r2SCAN run on LiCa2Tl (Fm-3m), Zn substituting for Tl, 1 in 8 finished: density of electronic states g(E) within roughly 0.4 eV on either side of the Fermi level = 0.503 states/eV per atom
PBEsol run on ZrTi₂Ga₄ (I4/mmm), Hf_Zr, substituted fraction x = 1/4 finished: density of electronic states g(E) within roughly 0.4 eV on either side of the Fermi level = 0.662 states/eV per atom
PBE run on PdNiGe₂ (Pmn2₁), (100) surface plane, 5.3 Å thin film finished: density of electronic states g(E) within roughly 0.4 eV on either side of the Fermi level = 0.478 states/eV per atom
LDA run on GaSn (I-4m2) finished: density of electronic states g(E) within roughly 0.4 eV on either side of the Fermi level = 0.507 states/eV per atom
rev-vdW-DF2 run on ZrNb₃C₄ (R3̄m), P_C (next to 3 Nb and 3 Zr), dopant: P, 6.25% finished: density of electronic states g(E) within roughly 0.4 eV on either side of the Fermi level = 0.316 states/eV per atom
optB88-vdW run on Pd₄Ni₂SnGe₂ (Pm) finished: density of electronic states g(E) within roughly 0.4 eV on either side of the Fermi level = 0.329 states/eV per atom
r2SCAN+D3(BJ)-ATM run on Ti₃Se₄Te₂ (P3̄m1), neutral V_Se (site 1 of 2), periodic cell with 36 atoms (remark: doubtful) finished: density of electronic states g(E) within roughly 0.4 eV on either side of the Fermi level = 0.498 states/eV per atom
PBE run on B2 IrAl (Pm3̄m), Cd_Al, substituted fraction x = 1/16 finished: density of electronic states g(E) within roughly 0.4 eV on either side of the Fermi level = 0.198 states/eV per atom
PBE run on TiIrO₄ (Cmmm), N_O (next to 2 Ir and 1 Ti), dopant: N, 12.5% finished: density of electronic states g(E) within roughly 0.4 eV on either side of the Fermi level = 0.283 states/eV per atom
revPBE run on LiBa₃Ru₂O₉ (P6₃/mmc), Pt_Ru, substituted fraction x = 1/4 (remark: not the ground state; doubtful) finished: density of electronic states g(E) within roughly 0.4 eV on either side of the Fermi level = 0.421 states/eV per atom, spin polarisation near the Fermi level = 49.44 %
PBE run on HfNbN₂ (P4/mmm) (remark: doubtful) finished: density of electronic states g(E) within roughly 0.4 eV on either side of the Fermi level = 0.422 states/eV per atom
SCC-DFTB (tight binding) run on β-tin elemental silicon, (001) surface plane, 4.0 Å thin film (remark: doubtful) finished: density of electronic states g(E) within roughly 0.4 eV on either side of the Fermi level = 0.707 states/eV per atom